First-principles data

[HSE06] Ag3RuF7 [Cm]: electron band mass = 2.84 m_e
[PBEsol+SOC] Hf2TeSe6 [P-31m]: electron band mass = 5.31 m_e
[r2SCAN+rVV10] C10O10Mn2 [C2/c], on the lattice of C10O10Tc2 (remark: doubtful): electron band mass = 5.94 m_e
[r2SCAN] Zr3Pd4As4 [I-42m]: electron band mass = 0.43 m_e
[r2SCAN] RbAgSiCl6 [P312]: electron band mass = 0.83 m_e
[r2SCAN] lithium arsenate (Li3AsO4) [P-43n]: electron band mass = 0.59 m_e
[LDA] Tl2HgSnS4 [C2]: electron band mass = 0.43 m_e
[r2SCAN] Rb2LaInO4 [P2/m]: electron band mass = 0.34 m_e
[GLLB-SC] t-hafnia, +1.6% uniaxial strain along [110], other dimensions held: electron band mass = 1.01 m_e
[r2SCAN+D3(BJ)] C18H12N2O2 [C2]: electron band mass = 3.65 m_e
[optB88-vdW] Pb3BeS4 [P4/mmm]: electron band mass = 0.45 m_e
[rSCAN] Cs2YScTe4 [P-3m1]: electron band mass = 0.64 m_e
[rev-vdW-DF2] LaH2Br [R-3m], on the lattice of LaH2I: electron band mass = 3.28 m_e
[LDA] RbGaTe2 [Ama2]: electron band mass = 0.72 m_e
[MGGAC] Ag2CdGeS2Se2 [Fmm2]: electron band mass = 0.17 m_e
[r2SCAN] NaO2Br [C2/c], on the lattice of NaO2Cl: electron band mass = 0.67 m_e